Calculated properties

When the gas-phase reaction between CrO2Cl2 and SiF2 yielding the insertion product CrO2(SiClF2)Cl is calculated with ωB97M-V//ωB97X-D3(BJ) (remark: this method missed its lab check on transition metals' reaction enthalpies; a species has a lower, rearranged form), the enthalpy change from reactants to products at 298 K is -182.1 kJ/mol, the Gibbs free energy of reaction at 100 °C and 1 bar is -125.0 kJ/mol, the Gibbs free energy of reaction at 200 °C and 1 bar is -108.7 kJ/mol, the Gibbs free energy of reaction at 300 °C and 1 bar is -92.5 kJ/mol and the Gibbs free energy of reaction at 400 °C and 1 bar is -76.3 kJ/mol.
We ran ωB97M-V//ωB97X-D3(BJ) on the gas-phase protolysis WO2Cl2 + PH3 → WO2(PH2)Cl + HCl (remark: this method missed its lab check on transition metals' reaction enthalpies) and found that its enthalpy change from reactants to products at 298 K is 80.7 kJ/mol, its Gibbs free energy of reaction at 100 °C and 1 bar is 79.8 kJ/mol, its Gibbs free energy of reaction at 200 °C and 1 bar is 79.3 kJ/mol, its Gibbs free energy of reaction at 300 °C and 1 bar is 78.6 kJ/mol and its Gibbs free energy of reaction at 400 °C and 1 bar is 77.8 kJ/mol.